DFT results

Calculations on Cs4RbCuO2Te [P4/mmm, #123] (+3.38% shear, axes [110] and [001]) with HISS yield a lowest optical phonon frequency at Γ (imaginary shown as negative) of 31.28 cm^-1.
With rVV10, we obtain for I [P2/c, #13] (+2% (001) biaxial strain, out-of-plane dimension fixed) a lowest optical phonon frequency at Γ (imaginary shown as negative) of 31.74 cm^-1.
With SevenNet-l3i5 (machine-learned potential), we obtain for K2LaBiS4 [P2/m] a lowest optical phonon frequency at Γ (imaginary shown as negative) of 29.56 cm^-1.
Calculations on Mg5S4Se [R3m, #160] with HSE03 yield a lowest optical phonon frequency at Γ (imaginary shown as negative) of 45.08 cm^-1.
Calculations on TiV2Si2C5 [P3m1, #156] (fixed TiNb2Si2C5 cell) with DFT-PBEsol yield a lowest optical phonon frequency at Γ (imaginary shown as negative) of 79.13 cm^-1.
Calculations on Rh2Cu3 [I4/mmm, #139] with PET-OMat-S (machine-learned potential) yield a lowest optical phonon frequency at Γ (imaginary shown as negative) of 92.58 cm^-1.
Calculations on Pt5Se6Te4 [P3m1, #156] (at a pressure of 1 GPa) with rVV10 yield a lowest optical phonon frequency at Γ (imaginary shown as negative) of 22.16 cm^-1.
Calculations on In4NAs3 [R3m, #160] (-2.4% equibiaxial strain in (0001)) with DFT-PBEsol yield a lowest optical phonon frequency at Γ (imaginary shown as negative) of 30.93 cm^-1.
Calculations on Pb4SiGe3 [P3m1, #156] (-1.5% equibiaxial strain in (10-10)) with SevenNet-0 (machine-learned potential) yield a lowest optical phonon frequency at Γ (imaginary shown as negative) of 10.60 cm^-1.
With MACE-MPA-0 (machine-learned potential), we obtain for Co5Al4Si [P4/mmm, #123] a lowest optical phonon frequency at Γ (imaginary shown as negative) of 101.2 cm^-1.
With DFT-r2SCAN, we obtain for BaAg2As2 [P4/mmm, #123] a lowest optical phonon frequency at Γ (imaginary shown as negative) of 72.73 cm^-1.
Calculations on Ga3Al2NSb4 [R3m, #160] with PET-OMAD-S (machine-learned potential) yield a lowest optical phonon frequency at Γ (imaginary shown as negative) of -74.59 cm^-1.